Computed values

Within PET-OMAD-S (machine-learned potential), SbTe5 (space group P2/m, monoclinic) (+3% biaxial strain in the (001) plane) is found to have a volume per atom of 31.4 Å³/atom.
AlPd2Mg (space group Fm-3m, cubic) was studied in LDA, where its volume per atom equals 14.2 Å³/atom.